Simulation summary

- a (001) superlattice of perovskite BaTiO3 and BaZrO3, 1 and 1 cation planes in turn, stress-free, space group Amm2, pseudocubic axes a ≤ b, single domain at 0 K and fixed strain: r2SCAN+rVV10 with PBEsol's Born charges and ε∞ (remark: this method missed its lab check; the cell is polar, so this may be a frozen ferroelectric's response) lowest principal static permittivity 27.1, middle principal static permittivity 33.2, highest principal static permittivity 54.1
- amorphous InGaZnO₄ (a-InGaZnO₄), In atom (bonded to 6 O; 3.53 Å from the defect) at an O vacancy with one H 3.5 Å away (charge -1; as H on metal; the missing O was bonded to 3 In and 1 Ga; the metals nearest to the vacant site are In at 1.6 Å, In at 1.8 Å, In at 2.2 Å, Zn at 3.5 Å and Ga at 3.6 Å): r2SCAN meta-GGA (remark: not checked against measurements; a learned potential made the glass; metals trap two of the electrons, and in HSE06 such forms are almost never as stable as charge +1; without the cell's charged background, about 0.2 eV higher per unit of positive charge; with the core hole its sign may differ) initial-state In 1s binding-energy shift (relative to its element's mean in the defect-free film) -0.11 eV, initial-state In 1s binding-energy shift (relative to the same atom without the defect) 0.07 eV
- rhombohedral bismuth(III) selenide, Sb replacing Se (SbSe), 6c Wyckoff site, 3 Bi neighbors at an average of 2.85 Å, chemical potentials referenced to the elemental phases (Δμ_i = 0): rev-vdW-DF2 with HSE06 band edges (remark: not checked against measurements) formation energy with Fermi level in mid gap 1.23 eV, most stable charge with Fermi level in mid gap -1 e
- rocksalt-structured Al₀.₇₅Sc₀.₂₅N with 2.08% of its cation sites taken by Ca and 2.08% by Si, no applied stress, one SQS realization with cell contents Al₃₄Sc₁₂SiCaN₄₈: r2SCAN+rVV10 volume per cation site 18.32 Å³
- supported Ru4 cluster on low-cristobalite SiO₂(101) covered with OSiMe3 at 2.4 groups/nm² and OH at 2.4 groups/nm², lowest-energy isomer identified, without surface reaction: HSE06+D3(BJ)//r2SCAN+rVV10 (remark: the same calculation in r2SCAN+rVV10 missed its lab check; may include a change of the surface itself; an atom lies within the surface) binding energy per atom against free atoms (positive if bound) 2.55 eV
- single B atom inserted into amorphous TiSi, in one cell, at the most stable site, with nearby atoms Si 2.06, Si 2.08, Ti 2.19, Ti 2.26, Ti 2.27, Ti 2.37, Ti 2.38 Å away, without zero-point energy: r2SCAN meta-GGA (remark: not checked against measurements; a learned potential made the glass) solution energy at the most stable site (per atom, from α-rhombohedral B) -0.76 eV
- uncovered (110) face of tantalum, band of the bend of CH bonded to two C and two Ta (the 2nd highest in wavenumber of 9 such; 2 modes per cell) at the reacting site after the step RuCp2 → Ru(C5H5)* + C5H5*, cell area 1.2 nm²: DFT (PBEsol) (remark: not checked against measurements; the product may have lower forms) infrared intensity (per cell, field normal to the surface) 0.0 km/mol
- an extra Co atom in hydrogenated amorphous silicon carbonitride (SiCN:H) with 21% H, charge 0, mean over cells: DD-PBE0 on r2SCAN geometries (remark: not checked against measurements; the glass is a bond-switching model; the guest binds to a flaw of the glass in some cells; charge or spin leaves the guest in some cells; an electronic state is unsure) barrier to migrate 10 Å from its lowest site 2.33 eV
- the reaction SiHBr3* → SiHBr2* + Br* on Mo/Si-terminated tetragonal MoSi2(110): harmonic transition-state theory on RPBE//rev-vdW-DF2 (remark: it probably has a faster way to split; the saddle is mainly another motion than the bond's breaking; further bonds break past the saddle) log10 of the forward rate constant in s⁻¹ (200 °C) 9.6, log10 of the forward rate constant in s⁻¹ (300 °C) 10.2, log10 of the forward rate constant in s⁻¹ (400 °C) 10.6, log10 of the backward rate constant in s⁻¹ (300 °C, per site at unit coverages) 6.1, log10 of the reaction probability per collision from the gas (300 °C) -0.1
- otherwise adsorbate-free AlSb(110) surface, reaction H* + H* → H2(g) (recombinative desorption) at two bonded surface atoms (Al-H and Sb-H), 1.61 nm² surface cell: r2SCAN+rVV10 H-H distance at the transition state (a bond that the reaction forms) 1.27 Å, Al-H distance at the transition state (a bond that the reaction breaks) 1.66 Å, Sb-H distance at the transition state (a bond that the reaction breaks) 1.96 Å, lower bound on the transition state's imaginary frequency 904 cm-1
- CdTe (cadmium telluride), pair made of Na replacing Cd and Cl replacing Te (NaCd–ClTe), charge 0, C3v symmetry, local vibrational mode: the highest of 2, shared by the defect's Cl and Na: r2SCAN meta-GGA (remark: the cell may be too small) harmonic wavenumber 210 cm-1, harmonic wavenumber (64-site cell, one k-point) 214 cm-1, harmonic wavenumber (³⁷Cl in place of ³⁵Cl at the defect's Cl) 208 cm-1
- In-Zn-O in the amorphous phase (In:Zn at. ratio 2:1), Zn atom (bonded to 4 O; 3.71 Å from the defect) at interstitial H (charge -1; as H on metal; nearest metals In at 1.8 Å, In at 2.0 Å, Zn at 2.9 Å, Zn at 3.1 Å and In at 3.4 Å): r2SCAN meta-GGA (remark: such values missed their lab check; a learned potential made the glass; usually not the lowest form at this charge) quadrupole coupling C_Q of ⁶⁷Zn 9.7 MHz, field-gradient asymmetry η 0.70
- Mo (molybdenum) (Im3̄m, cubic), Mn_Mo + C_i defect complex, supercell of 108 sites, pair distance 2.13 Å, 4 shared host neighbours, C with 5 neighbouring Mo: r2SCAN meta-GGA (remark: not checked against measurements; the functionals find different magnetic states; this functional magnetizes the host in some of these cells, perhaps spuriously; the interaction reaches far, so further shells and periodic images may matter) binding energy (positive if they attract) 0.086 eV
- Se-doped cubic BN (F-43m) with 3.12% of the N sites substituted (2.7×10²¹ cm⁻³), regularly spaced neutral dopants, constrained to the pristine r2SCAN cell, no SO coupling: r2SCAN meta-GGA (remark: not checked against measurements) dopant scattering potential for electrons (rms matrix element times cell volume, between states 1.74 Å⁻¹ apart and 0.00 eV from the band edge) 51 eV Å³
- hydroxylated monoclinic ZrO2(-111), with 4.5 bridging OH per nm², S atom (in OS; bonded to O, and to 2 O of the surface) of reacted SOCl2 (split into OS (on O and Zr), HCl (with H from the slab, on Zr) and Cl (on Zr)), coverage 0.75 per nm²: r2SCAN ΔSCF on r2SCAN+rVV10 geometries (remark: not checked against measurements; other products may be lower) core-level S 2p3/2 binding-energy shift (relative to S bonded to O and 2 Cl in gaseous SOCl2) -2.20 eV, initial-state part of the S 2p3/2 shift (relative to S bonded to O and 2 Cl in gaseous SOCl2) -0.81 eV, final-state (screening) part of the S 2p3/2 shift (relative to S bonded to O and 2 Cl in gaseous SOCl2) -1.39 eV
- anatase titanium dioxide, Mn replacing Ti (MnTi), charge -2, spin 5/2, about D2d symmetry, nucleus: O with 2 Ti at 1.83 to 1.91 Å and 1 Mn at 2.05 Å, 2.05 Å from the atom with the most spin, mean of 4 alike: PBEsol on HSE06 geometries isotropic ¹⁷O hyperfine coupling a -8.70 MHz, axial ¹⁷O hyperfine coupling b (A∥ = a + 2b) -0.78 MHz, quadrupole coupling eQVzz/h of ¹⁷O -0.99 MHz, net spin on the atom (in its Voronoi cell) 0.046 electrons
- amorphous 3:2:1 indium-gallium-zinc oxide, O atom (bonded to 1 Ga and 2 Zn; 2.96 Å from the defect) at interstitial H (charge -1; as a hydroxyl; nearest metals Zn at 2.2 Å, Zn at 2.4 Å, Zn at 2.5 Å, In at 3.0 Å and In at 3.1 Å): r2SCAN meta-GGA (remark: such values missed their lab check; a learned potential made the glass; the structure isn't a minimum in HSE06; it may ionize in a larger cell; metals trap two of the electrons, and in HSE06 such forms are almost never as stable as charge +1) quadrupole coupling C_Q of ¹⁷O 4.44 MHz, field-gradient asymmetry η 0.88
- NO on unpassivated MgO(100), non-dissociative adsorption, θ = 0.71 nm⁻²: r2SCAN+rVV10 deformation energy of the surface 0.03 eV, deformation energy of the adsorbate 0.01 eV, interaction energy of the deformed adsorbate and surface -0.40 eV, nonlocal dispersion term of the adsorption energy -0.10 eV, zero-point energy change on adsorption 0.03 eV, highest harmonic wavenumber of the adsorbate 1838 cm-1
- 4H-SiC (P63mc), S on C's site next to interstitial N, 4H polytype, charge 0, spin 1/2, on the hexagonal site of C, about C1 symmetry, nucleus: C with 4 Si at 1.86 to 1.90 Å, 1.86 Å from the atom with the most spin: DD-PBE0 on HSE06 geometries (remark: this charge is never the stable one) net spin on the atom (in its Voronoi cell) 0.029 electrons
- HCOOH(ads) → COOH(ads) + H(ads) on Ru(101̄5) with 1.2 nm⁻² of preadsorbed 2,4-dimethylpentadienyl, 1.69 nm² cell, dmpd: 2,4-dimethylpentadienyl: harmonic transition-state theory on RPBE//rev-vdW-DF2 (remark: any barrier to entering the layer is left out) log10 of the reaction probability per collision from the gas (300 °C, if the layer doesn't block it) -1.9
- ZrSiO4 (I41/amd), P on Si's site, net spin 1 μB at charge 0 and 0 μB at charge -1, in a metastable form at charge 0: HSE06 hybrid DFT (remark: one charge is never the lowest (negative U); it has rearranged away from the named sites; one vibration describes it poorly; such values missed their lab check) Huang Rhys factor (charge 0, from the geometry of charge -1) 38, effective phonon energy (charge 0, along the 0/-1 configuration coordinate) 73 meV, Huang Rhys factor (charge -1, from the geometry of charge 0) 38, effective phonon energy (charge -1, along the 0/-1 configuration coordinate) 54 meV, emission width at 0 K (hole capture at charge -1) 0.55 eV
- amorphous Ga2O3, O atom (bonded to 3 Ga; 3.26 Å from the defect) at interstitial H (charge -1; as H on metal; nearest metals Ga at 1.5 Å, Ga at 2.6 Å, Ga at 2.6 Å, Ga at 2.7 Å and Ga at 3.4 Å): HSE06 on r2SCAN geometries (remark: such values missed their lab check; a learned potential made the glass; usually not the lowest form at this charge) quadrupole coupling C_Q of ¹⁷O 5.32 MHz
- the aqueous oxidation of the Si-Si bond of Si(OH)-Si at a corner of a ten-atom cage cut from silicon and capped with H, as on a (111) face (a cluster model of silicon) by H2O2 with HF, 3 further explicit waters, etchant at 1 mol/L, its parts already together, multistep oxidation: r2SCAN-D4/SMD//B3LYP-D4 (remark: this method missed its lab check) Gibbs energy barrier at 25 °C (largest rise from the reactants or any minimum reached first) 82.2 kJ/mol, log10 of the Eyring rate per bond in s⁻¹ (25 °C, 1 mol/L of preassociated etchant) -1.6
- OH₂_Se defect in free-standing single-layer 2H-WSe₂: dielectric-dependent range-separated hybrid r2SCAN most stable charge with Fermi level in mid gap 0.00 e, highest stable charge 2 e, lowest stable charge -1 e
- Ge dangling bond (backed by three Si) with added F near the interface of SiO2 on relaxed Si0.75Ge0.25(001), 0.6 Å from interface 2 on the Si₀.₇₅Ge₀.₂₅ side: r2SCAN meta-GGA (remark: one site in one model; shallow levels aren't counted; a lower structure may be missing) stable charge across the gap of Si0.75Ge0.25 0.00 e
- free-standing (1̄11) slab of monoclinic (P21/c) ZrO₂ with 6 cation layers, Zr-site Sr doping in the second metal layer, 1 Sr and 1 vacant O site per 44 Å² of film, uncapped: one-shot HSE06 on r2SCAN+rVV10 orbitals and geometries (remark: not checked against measurements; includes a move of the O vacancy to the surface) solution energy (taking up rock-salt SrO and giving off monoclinic ZrO2) 0.697 eV per Sr
- diffusion of the Si self-interstitial along the coincidence interface of tetragonal MoSi2(110) with Si-terminated 3C-SiC(111), near-coincidence 4:9 cell, rotated through 0.1°, SiC layer under -2% and -2.3% in-plane strain: r2SCAN meta-GGA (remark: this method missed its lab check; an idealized interface) segregation energy from the same defect in bulk MoSi2 (negative if bound) -2.67 eV
- bare Rh(111), band of the C-H stretch of CH3 bonded to N (the higher in wavenumber of 2 such; 2 modes per cell) at the reacting site before the step NMe2* + H* → HNMe2 (earlier: HNMe2 dissociates at a bond to H), 1.0 nm² cell: DFT (PBEsol) (remark: not checked against measurements) infrared intensity (per cell, field normal to the surface) 30 km/mol
- H interstitial in amorphous In-Sn-Zn-O (In:Sn:Zn = 4:1:1): HSE06 hybrid DFT (remark: a learned potential made the glass; not checked against measurements) standard deviation over sites of the lowest single-hop barrier (charge +1, the proton moves to another O) 0.22 eV
- reaction Hf(cyclo[CCHCHCHCH])Cp(NH)* → Hf(cyclo[CCHCHCHCH])(NH)* + (Cp)* on Hf/N-terminated HfN(100): harmonic transition-state theory on rev-vdW-DF2 (remark: this method missed its lab check on barriers) log10 of the forward rate constant in s⁻¹ (200 °C) 3.1, log10 of the forward rate constant in s⁻¹ (300 °C) 4.8, log10 of the forward rate constant in s⁻¹ (400 °C) 5.9, log10 of the backward rate constant in s⁻¹ (300 °C, per site at unit coverages) 9.5
- (001) silicon with HfO₂ over an interlayer of SiO₂, Si atom (bonded to 3 O at 1.61 to 1.65 Å and 1 Si at 2.38 Å; 1.3 Å from the defect's centre; 1.7 Å into the amorphous SiO2 from the SiO2/HfO2 interface nearest the channel's upper face) at an O vacancy (charge 0; 1.6 Å into the amorphous SiO2 from the SiO2/HfO2 interface nearest the channel's upper face) in a stack: PBEsol ΔSCF on HSE06 geometries (remark: atoms' shifts narrowly missed their lab check; one small model of the interface; a final state kept from drawing electrons into an empty level; the frozen core made Si's shifts 12% too large in test molecules) core-level Si 2p binding-energy shift (relative to the same atom without the defect) -0.38 eV, initial-state part of the Si 2p shift (relative to the same atom without the defect) -0.02 eV, final-state (screening) part of the Si 2p shift (relative to the same atom without the defect) -0.36 eV
- H-adsorbed GaAs(110) (θ = 17.7 H/nm², initially adsorbate-free surface), reaction H(g) → H(surface), 1.35 nm² surface cell: r2SCAN+rVV10 (remark: this method missed its lab check on metals; a rebuilt layer, which a real surface needn't reach) mean reaction energy (from zero up to this coverage) -2.23 eV